Ca<sub>3</sub>Te<sub>2</sub>Se [Immm, orthorhombic] | DD-RSH-CAM+SOC | calculated E<sub>gap</sub> 2.6 eV
Mg<sub>2</sub>CdZnTe<sub>4</sub> [Pmm2, orthorhombic], shear strain of +3.38% between the [010] and [100] directions | r2SCAN | calculated E<sub>gap</sub> 2.0 eV
Ga<sub>2</sub>AlP<sub>2</sub>As [Imm2, orthorhombic] | HSE06 | calculated E<sub>gap</sub> 2.2 eV
Zn<sub>3</sub>HgSSe<sub>2</sub>Te [Pmm2, orthorhombic] | HSE06 | calculated E<sub>gap</sub> 1.4 eV
InGa2BAs4 [R3m], -1.6% biaxial strain in the (0001) plane | r²SCAN+D3(BJ)+SOC (remark: doubtful: so small a gap may close between the k-points) | calculated E<sub>gap</sub> 0.1 eV
ilmenite cadmium metastannate | HSE06 | calculated E<sub>gap</sub> 2.8 eV; vs measured: band gap = 3.07 eV (ilmenite)
Ba<sub>2</sub>Pt<sub>3</sub>Ga [Pmm2, orthorhombic] | HISS | calculated E<sub>gap</sub> 0.0 eV
Hf<sub>2</sub>TiVN [P4/mmm, tetragonal], at the lattice parameters of Hf<sub>2</sub>TiTaN | HSE06 | calculated E<sub>gap</sub> 0.0 eV
Sc<sub>3</sub>Ru<sub>3</sub>BP<sub>2</sub> [P-62m, hexagonal] | r2SCAN | calculated E<sub>gap</sub> 0.0 eV
ZrMoSe<sub>3</sub>Te [P3m1, trigonal], under 1 GPa pressure | r²SCAN+rVV10 | calculated E<sub>gap</sub> 0.0 eV
MgO (magnesium monoxide) [R3m, rhombohedral] | r²SCAN+rVV10 | calculated E<sub>gap</sub> 4.3 eV; vs measured: MgO (Fm-3m): band gap = 7.6 eV
BaNi<sub>2</sub>Ga<sub>2</sub> [I4/mmm, tetragonal] | HSEsol | calculated E<sub>gap</sub> 0.0 eV